First-principles data

compound & theory & remark & result \\
\hline
Fm-3m CaF2(111) on Fm-3m Rb2PtCl6(111) & r2SCAN+rVV10 & - & work of separation per unit area 0.359 J/m2; shortest interfacial contact distance 2.61 angstrom; interfacial dipole energy 0.443 eV \\
cubic CdS (110)/Cu$_2$O (110) interface, lattice match 2 & r2SCAN+rVV10 & - & work of separation per unit area 1.03 J/m2; shortest interfacial contact distance 2.11 angstrom \\
Pa (110)/Cu (111) interface, lattice match 2 & r2SCAN+rVV10 & - & work of separation per unit area 3.22 J/m2; shortest interfacial contact distance 2.72 angstrom; ΔΦ (Pa relative to Cu) -1.45 eV \\
Zn (0001)/Cu (111) interface, lattice match 2 & r2SCAN+rVV10 & - & work of separation per unit area 2.51 J/m2; shortest interfacial contact distance 2.60 angstrom; ΔΦ (Zn relative to Cu) -0.650 eV \\
WSi$_2$ (001)/NdTe (100) interface & r2SCAN+rVV10 & - & work of separation per unit area 2.27 J/m2; shortest interfacial contact distance 3.12 angstrom; ΔΦ (WSi$_2$ relative to NdTe) 1.57 eV \\
Ag$_2$SiS$_3$ (001)/BaHBr (001) interface & r2SCAN+rVV10 & - & work of separation per unit area 0.483 J/m2; shortest interfacial contact distance 2.81 angstrom; interfacial dipole energy 0.171 eV \\
NaBr (100)/CuCrO$_2$ (1$\bar{1}$02) interface & r2SCAN+rVV10 & - & work of separation per unit area 0.446 J/m2; shortest interfacial contact distance 2.74 angstrom; interfacial dipole energy -0.486 eV \\
F-43m GaP(111)B on P-3m1 MgBr2(0001) & r2SCAN+rVV10 & - & work of separation per unit area 0.227 J/m2; shortest interfacial contact distance 2.74 angstrom; interfacial dipole energy 0.913 eV \\
Ia-3 Sc2O3(100) on Fm-3m CsF(100) & r2SCAN+rVV10 & - & work of separation per unit area 1.25 J/m2; shortest interfacial contact distance 2.07 angstrom; interfacial dipole energy 2.42 eV \\
Rb$_2$HgO$_2$ (110)/Sb$_2$Te$_3$ (0001) interface & r2SCAN+rVV10 & - & work of separation per unit area 0.291 J/m2; shortest interfacial contact distance 3.37 angstrom; interfacial dipole energy -0.571 eV \\
Fe (111)/Cu (111) interface, lattice match 3 & r2SCAN+rVV10 & - & work of separation per unit area 3.28 J/m2; shortest interfacial contact distance 2.32 angstrom; ΔΦ (Fe relative to Cu) -1.06 eV \\
LiI (100)/Si (100) interface & r2SCAN+rVV10 & - & work of separation per unit area 0.541 J/m2; shortest interfacial contact distance 2.60 angstrom; interfacial dipole energy -1.23 eV \\
MgF$_2$ (100)/In$_2$Ge$_2$O$_7$ (111) interface, lattice match 2 & r2SCAN+rVV10 & - & work of separation per unit area 1.29 J/m2; shortest interfacial contact distance 1.99 angstrom; interfacial dipole energy 0.237 eV \\
Si$_3$Ge (112) [diamond structure (110)]/SrBi$_2$O$_4$ (100) interface & r2SCAN+rVV10 & - & work of separation per unit area 0.583 J/m2; shortest interfacial contact distance 1.62 angstrom; interfacial dipole energy 2.14 eV \\
δ-NbN (100)/MgV$_2$O$_6$ (201) interface & r2SCAN+rVV10 & this method failed a lab check: work of separation & work of separation per unit area 1.32 J/m2 \\
MoP (10$\bar{1}$0)/ZrN (100) interface & r2SCAN+rVV10 & - & work of separation per unit area 3.42 J/m2; shortest interfacial contact distance 2.67 angstrom; ΔΦ (MoP relative to ZrN) 3.26 eV \\
Cmc21 BaMgF4(010) on Fd-3m Ge(110) & r2SCAN+rVV10 & - & work of separation per unit area 0.428 J/m2; shortest interfacial contact distance 2.46 angstrom; interfacial dipole energy -0.651 eV \\
film of CuPd (110) on NaTaO$_3$ (001) (orthorhombic perovskite type) & r2SCAN+rVV10 & this method failed a lab check: a work of adhesion's change between two substrates & interface separation energy 0.920 J/m2; work of adhesion W$_{ad}$ (at most 2γ_metal) 0.922 J/m2; contact angle 122 degrees \\
InGaP$_2$ (112) [zincblende (110)]/ScVO$_4$ (101) interface & r2SCAN+rVV10 & - & work of separation per unit area 0.536 J/m2; shortest interfacial contact distance 2.11 angstrom; interfacial dipole energy 1.23 eV \\
Pmc21 ScAlN2(010) [wurtzite (10-10)] on Cmcm CsCuO(100), fit 3 & r2SCAN+rVV10 & - & work of separation per unit area 1.13 J/m2; shortest interfacial contact distance 2.09 angstrom; interfacial dipole energy 0.793 eV \\
TiN (100)/SrBi$_2$O$_4$ (100) interface & r2SCAN+rVV10 & this method failed a lab check: work of separation & work of separation per unit area 0.508 J/m2 \\
Au (100)/Ca$_4$Sb$_2$O (001) interface & r2SCAN+rVV10 & this method failed a lab check: work of separation & work of separation per unit area 1.50 J/m2 \\
Co$_2$MnSi (110)/NdCd (110) interface, lattice match 3 & r2SCAN+rVV10 & - & work of separation per unit area 2.75 J/m2; shortest interfacial contact distance 2.64 angstrom; ΔΦ (Co$_2$MnSi relative to NdCd) 1.26 eV \\
I4/mmm Ba2HfS4(001) on R-3c Ga2O3(10-11) & r2SCAN+rVV10 & - & work of separation per unit area 0.918 J/m2; shortest interfacial contact distance 2.27 angstrom; interfacial dipole energy -2.80 eV \\
Pm-3m LaPd3(100) on R-3c AlF3(11-20) & r2SCAN+rVV10 & this method failed a lab check: work of separation & work of separation per unit area 0.868 J/m2 \\
Zn (0001)/ZrN (100) interface & r2SCAN+rVV10 & - & work of separation per unit area 1.50 J/m2; shortest interfacial contact distance 2.33 angstrom; ΔΦ (Zn relative to ZrN) 2.25 eV \\
R-3m SrCN2(01-12) on Fd-3m Ge(110) & r2SCAN+rVV10 & - & work of separation per unit area 0.791 J/m2; shortest interfacial contact distance 2.23 angstrom; interfacial dipole energy -2.98 eV \\
Ti$_5$Si$_3$ (0001)/LiPd (0001) interface & r2SCAN+rVV10 & - & work of separation per unit area 3.86 J/m2; shortest interfacial contact distance 2.43 angstrom; ΔΦ (Ti$_5$Si$_3$ relative to LiPd) -2.43 eV \\
SrHCl (001)/TiO$_2$ (100) (P4$_2$/mnm) interface, lattice match 2 & r2SCAN+rVV10 & - & work of separation per unit area 0.198 J/m2; shortest interfacial contact distance 3.08 angstrom; interfacial dipole energy -0.00829 eV \\
YSF (0001)/BaZnO$_2$ (10$\bar{1}$0) interface & r2SCAN+rVV10 & - & work of separation per unit area 1.70 J/m2; shortest interfacial contact distance 2.11 angstrom; interfacial dipole energy 3.68 eV \\
GeAsSe (001)/Ca$_4$P$_2$O (001) interface & r2SCAN+rVV10 & - & work of separation per unit area 0.500 J/m2; shortest interfacial contact distance 3.07 angstrom; interfacial dipole energy 0.839 eV \\
Nb (110)/AlAs (110) interface & r2SCAN+rVV10 & this method failed a lab check: work of separation & work of separation per unit area 2.47 J/m2 \\